the reaction Mo(PF3)6(g) + 9 H2(g) + 6 NH3(g) → Mo(s) + 3 N2(g) + 6 PH3(g) + 18 HF(g) was studied in r2SCAN+rVV10//rev-vdW-DF2 (remark: this method missed its lab check, putting depositions too far uphill), where its ΔE_rxn (electronic) equals 18.71 eV, its ΔG_rxn (200 °C, each gas at 1 bar) equals 9.23 eV, its ΔG_rxn (300 °C, each gas at 1 bar) equals 7.40 eV and its ΔG_rxn (400 °C, each gas at 1 bar) equals 5.59 eV. CuI + N2H4 → Cu(NH2NH) + HI (gas-phase protonolysis) was studied in collision-limit rate theory on r2SCAN-D4//ωB97X-D3(BJ) (remark: the same calculation in ωB97M-V missed its lab check on rates; no saddle was found, and the real rate may be far lower; the pair may be trapped as a complex), where its common logarithm of an upper bound on the second-order rate coefficient in cm³ molecule⁻¹ s⁻¹ at 100 °C in the infinite-pressure limit equals -31.3, its common logarithm of an upper bound on the second-order rate coefficient in cm³ molecule⁻¹ s⁻¹ at 200 °C in the infinite-pressure limit equals -26.6, its common logarithm of an upper bound on the second-order rate coefficient in cm³ molecule⁻¹ s⁻¹ at 300 °C in the infinite-pressure limit equals -23.4 and its common logarithm of an upper bound on the second-order rate coefficient in cm³ molecule⁻¹ s⁻¹ at 400 °C in the infinite-pressure limit equals -21.2. Within PBE0-D3(BJ)//ωB97X-D3(BJ), the gas-phase electron-impact dissociative ionization e + Ni(CO)3(N2) → Ni(CO)2(N2)⁺ + CO + 2e (remark: not checked against measurements; the double hybrid and the other functionals disagree) is found to have a thermodynamic energy threshold E_thr at 0 K of 8.64 eV. Within rev-vdW-DF2//r2SCAN+rVV10, the reaction O-H* + MoCl5 → O-MoCl4* + HCl at a full inhibitor layer of acetic acid (bound by AcOH + OH* → C2H3O2* + H2O; 6.7 per nm²), less one molecule per cell, on amorphous HfO2 with 6.7 OH per nm² (1.19 nm² cell) (remark: not checked against measurements; a surface atom is drawn up, over an unknown barrier; from a constrained structure, not a true saddle; one patch of a glass that a learned potential made) is found to have an E_TS relative to the separated reactants of 1.73 eV, an E_TS − E_IS, with the adsorbed state as initial state (IS) of 2.94 eV and a shift of the transition-state energy by the inhibitor, inhibited less uninhibited surface, each at its best site of 3.36 eV. As hopping between interstitial positions in α-aluminium oxide (path: the lowest for long-range travel, charge -1) was studied in r2SCAN meta-GGA (remark: not checked against measurements), where its energy barrier to migration with the cell volume changed hydrostatically by -1.5% equals 1.466 eV, its energy barrier to migration with the cell volume changed hydrostatically by +1.5% equals 1.159 eV, its hopping barrier for (001) biaxial strain of -2% equals 1.256 eV, its hopping barrier for (001) biaxial strain of +2% equals 1.362 eV, its minimum hopping barrier among orientations at ε = -1% under uniaxial stress σ ∥ [100] equals 1.307 eV and its minimum hopping barrier among orientations at ε = +1% under uniaxial stress σ ∥ [100] equals 1.329 eV. Within rev-vdW-DF2, the reaction Ni(CH3CH(CH3)NC(CH3)NC(CH3)CH3)* → Ni* + CH3CH(CH3)NC(CH3)NC(CH3)CH3* on Al/Ni-terminated NiAl(110) (remark: this method puts whole depositions too far uphill) is found to have a reaction energy relative to isolated adsorbed species, without coadsorbate interactions of 0.27 eV. Within r2SCAN+rVV10, a pseudomorphic Pt film on Mg(0001) (film thickness of 2 monolayers) is found to have a WF of 5.71 eV, a min. distance, first deposited layer to substrate magnesium atoms of 2.64 angstrom, a magnitude of the Hirshfeld spin population N↑ − N↓ per atom in the top layer of 0.38 Bohr magnetons and a surface d-band center vs. E_F, top layer of -1.78 eV. Within rev-vdW-DF2 with HSE06 band edges, the Co_{C} defect in cubic diamond (carbon) (each chemical potential set to the energy per atom of the pure element) (remark: not converged with the cell's size; not checked against measurements) is found to have a formation energy for E_F in the middle of the band gap of 6.91 eV and a thermodynamically stable charge state at E_F = E_VBM + E_g/2 of 0.00 e. wurtzite Al0.67Sc0.33N with Ga on 16.7% of the cation sites ((0001) film at +3% biaxial strain, one quasi-random Al24Sc16Ga8N48 cell, uniform polarization reversal through the layered hexagonal structure) was studied in HSE06 on r2SCAN+rVV10 geometries, where its theoretical band-gap energy (at the transition state) equals 2.75 eV. Within DFT (PBEsol), Mg doping on the Al site in an amorphous Al2O3 capacitor stack with Ru(0001) electrodes on both sides (2.4 Å from the outermost electrode layer at interface 1, site with 3 O + 2 Ru nearest neighbours, areal density 10.5×10¹³ cm⁻²) (remark: one site in one model; only its sign was checked against measurements) is found to have a shift in electron barrier height (positive if the EWF increases) of 0.25 eV. An N atom (in C6H18N3Ti; bonded to 2 C and Ti, and to Ru of the surface) of the adsorbed product of the step Ti(NMe2)4 → Ti(NMe2)3* + NMe2* on Ru(0001)-(2×2) with 0.25 ML of O in hcp sites (coverage 0.99 × 10¹⁴ cm⁻²) was studied in r2SCAN on r2SCAN+rVV10 geometries (remark: the product may have lower forms), where its ground-state q_Bader(N) equals -1.17 e, its atoms-in-molecules (AIM) charge on N with the core vacancy present and its charge counted equals -1.17 e and its Bader electrons gained by the adsorbate upon core-hole creation (overestimates the charge transfer) equals 0.66. Within r2SCAN-D4//ωB97X-D3(BJ), the gas-phase ion-pair formation e⁻ + ZnMe(NC4H8) → Zn(NC4H8)⁺ + CH3⁻ + e⁻ (ligand: pyrrolidino) (remark: not checked against measurements) is found to have a thermodynamic energy threshold E_thr at 0 K of 10.02 eV. an isolated pair of neutral Te and Hg atoms (lowest electronic state found, relative to the separate atoms) was studied in scalar-relativistic ωB97M-V (remark: not checked against measurements), where its energy relative to the separated atoms at R = 1.5 Å equals 39.50 eV, its energy relative to the separated atoms at R = 1.6 Å equals 25.59 eV, its energy relative to the separated atoms at R = 1.8 Å equals 10.36 eV, its energy relative to the separated atoms at R = 2 Å equals 3.731 eV, its energy relative to the separated atoms at R = 2.2 Å equals 1.000 eV and its energy relative to the separated atoms at R = 2.4 Å equals 0.049 eV. Within B2GP-PLYP-D3(BJ)//ωB97X-D3(BJ), electron-impact dissociative attachment of RhOF gas forming RhF and O⁻ (remark: not checked against measurements) is found to have a thermodynamic energy threshold E_thr at 0 K of 2.96 eV. The reaction SiCl3* + H* → SiCl2* + HCl(g) (elimination from an adsorbed fragment; the group's Cl leaves with the other site's H, and its Si atom bonds to that site) at the two atoms of one dimer (Si-SiCl3 and Si-H) on otherwise H-covered Si(001)-2×1 (2.36 nm² cell) was studied in HSE06-D3(BJ)//r2SCAN+rVV10 (remark: not checked against measurements), where its overall reaction energy, products separated equals 2.39 eV, its E_rxn, adsorbed final state, no desorption equals 2.10 eV and its desorption energy of the volatile product equals 0.29 eV. Within PBEsol + Boltzmann transport with a constant mean free path, orthorhombic LaNiIn4 (space group No. 63) (geometry optimized at the r²SCAN level, axis convention a < c < b) (remark: not checked against measurements) is found to have a transverse orbital magnetoresistance Δρ/ρ at Bλ = 100 T nm (averaged over three axes) of 3.3 %, a transverse orbital magnetoresistance Δρ/ρ at Bλ = 1000 T nm (averaged over three axes) of 66 %, an orbital LMR at B × MFP = 100 T nm (mean of three axes) of 1.6 % and an orbital LMR at B × MFP = 1000 T nm (mean of three axes) of 22 %. Within LDA on r2SCAN geometries, the Holt-type inversion boundary lying in the (10-10) plane of hexagonal gallium(III) nitride (space group No. 186) (laterally displaced from the ideal structure) (remark: not checked against measurements) is found to have a fault energy per unit area of 3341 mJ/m². the reaction (MeCp)* → cyclo[C(CH2)CHCHCHCH]* + H* on Pt(111) was studied in RPBE//rev-vdW-DF2, where its E_a from the adsorbed reactant equals 0.94 eV. the Ga–Hf pair (neutral atoms, isolated) (lowest unrestricted SCF solution located) was studied in scalar-relativistic CCSD(T) (remark: unlike r2SCAN's), where its number of spin-up minus spin-down electrons with the atoms 0.9 Å apart equals 1 and its number of spin-up minus spin-down electrons with the atoms 2.2 Å apart equals 3. the gas-phase electron-impact dissociative ionization e + SiF3(OSiH3) → SiF3⁺ + SiH3O + 2e was studied in r2SCAN-D4//ωB97X-D3(BJ) (remark: not checked against measurements), where its thermodynamic energy threshold E_thr at 0 K equals 15.10 eV. An O atom (bonded to 2 In and 1 Zn at 1.93 to 2.09 Å) in amorphous In-Ga-Zn-O (In:Ga:Zn = 2:2:1) (quenched, defect-free, sample ID 3) was studied in LAK on r2SCAN geometries (remark: such values missed their lab check; a learned potential made the glass), where its ¹⁷O NMR quadrupolar coupling parameter C_Q equals 5.12 MHz. Within r2SCAN+rVV10, the band of the O-H stretch of weakly hydrogen-bonded OH bonded to Si (2 modes per cell) at the reacting site after the step O-H* + Si(nPr)Cl3 → O-Si(nPr)Cl2* + HCl on low-cristobalite SiO2(101) (single-silanol coverage: 4.9 nm⁻²) (1.6 nm² surface cell) (remark: such values missed their lab check in r2SCAN+rVV10; the product may have lower forms) is found to have a harmonic wave number of the lowest-energy mode in the band of 3732 1/cm and a ν̃_harm of the band's highest-wavenumber component of 3755 1/cm. Si on F's site in CaF2 (space group Fm-3m) was studied in HSE06 hybrid DFT (remark: a charge may not be stable; the host's gap may be too narrow), where its (0/+1) charge transition level above the VBM equals 6.87 eV, its (0/+1) charge transition level below the CBM equals 2.58 eV, its (−1/0) charge transition level above the VBM equals 6.89 eV and its (−1/0) charge transition level below the CBM equals 2.55 eV. Within r2SCAN+rVV10, polar o-phase HfO2 with Ce replacing 12.5% of the cations plane by plane, in adjacent cation planes normal to its b axis (stress-free Hf28Ce4O64 supercell, uniform ferroelectric switching through the tetragonal phase) is found to have a volume per cation at the transition state of 34.08 Å3 and a theoretical band-gap energy (at the transition state) of 2.55 eV. Within r2SCAN-D4//PBE0-D3(BJ), the gas-phase reaction V(OEt)4 + H2O → V(OH)(OEt)3 + EtOH (remark: not checked against measurements) is found to have a ΔrH(298 K) of 15.1 kJ mol⁻¹. A surface Ga atom (bonded to 4 O; 2.0 Å below the surface's top heavy atom; one of 2 alike) of amorphous InGaZnO4 surface at a coverage of 6.9 OH per nm² was studied in HSE06 ΔSCF on r2SCAN+rVV10 geometries (remark: its lab check passed, but had no case like this; one small patch, and a learned potential made the glass; the surface is metastable, as it has a lower form; its calibration, in a metal, may not carry over), where its Ga 2p3/2 ionization potential (IP, relative to vacuum, aligned to one experimental line) equals 1122.03 eV. The reaction H* + H* → H2(g) (recombinative desorption; both atoms leave one Si atom) with both atoms from the first of two neighbouring top atoms that aren't dimerised (SiH-H and SiH-H) on H-covered Ge(001)-2×1, with its top layer of Si (2.56 nm² supercell) was studied in ωB97M-V//r2SCAN+rVV10 (remark: not checked against measurements), where its overall reaction energy, products separated equals 1.94 eV, its E_rxn, adsorbed final state, no desorption equals 1.85 eV and its desorption energy of the volatile product equals 0.09 eV. Within optB88-vdW//rev-vdW-DF2, Al(N(CH3)2)2Cl(ad) → Al(N(CH3)2)Cl(ad) + N(CH3)2(ad) on IrAl(110) (Al/Ir-terminated) (remark: this method puts whole depositions too far uphill) is found to have a reaction energy relative to isolated adsorbed species, without coadsorbate interactions of 0.23 eV. wurtzite GaN alloyed with Zn and Si at 25% and 25% of the cation sites, respectively (stress-free, Ga24Zn12Si12N48 SQS supercell, one configuration) was studied in r2SCAN+rVV10 (remark: this method missed its lab check), where its ε_xx^∞ (x ⊥ c) equals 5.24 and its ε_zz^∞ (z ∥ c) equals 5.40. Within r2SCAN-D4//ωB97X-D3(BJ), the gas-phase dissociation Si(CF3)4 → Si(CF3)3 + CF3 (remark: not checked against measurements) is found to have a D_0 of 3.25 eV. beryllium-doped wurtzite ZnO (25% of cation sites) ((0001)-oriented film at +1% biaxial strain, single Zn36Be12O48 special quasirandom structure, monodomain) was studied in r2SCAN meta-GGA (remark: not checked against measurements), where its stiffness coefficient C11 equals 235 GPa, its stiffness coefficient C12 equals 121 GPa, its stiffness coefficient C13 equals 109 GPa, its stiffness coefficient C33 equals 234 GPa and its stiffness coefficient C44 equals 54 GPa. Within PBEsol on HSE06 geometries, the model's 20 N atoms bonded to two Si and one H in the amorphous Si3N4 in a stack of Si3N4/Si(111) stack (remark: atoms' shifts narrowly missed their lab check; one small model of the interface) is found to have an average initial-state N 1s core-level shift relative to the mean binding energy inside the amorphous Si3N4 of 0.04 eV, a minimum N 1s binding-energy shift in the initial-state approximation, referenced to the mean line inside the amorphous Si3N4 layer of -0.42 eV and a max initial-state ΔE_B(N 1s) relative to the average E_B inside the amorphous Si3N4 of 0.47 eV.